At the DFT-r2SCAN level, Co<sub>2</sub>WAl [P4/mmm, no. 123] shows an imaginary part of the interband dielectric function at 0.5 eV of 25, an imaginary part of the interband dielectric function at 0.75 eV of 24, an imaginary part of the interband dielectric function at 1 eV of 35, an imaginary part of the interband dielectric function at 1.25 eV of 31, an imaginary part of the interband dielectric function at 1.5 eV of 29 and an imaginary part of the interband dielectric function at 2 eV of 23.